Calculated properties

- Ba2CuO3 (Immm): r2SCAN electronic density of states near the Fermi level (within about 0.4 eV) 0.121 states/eV per atom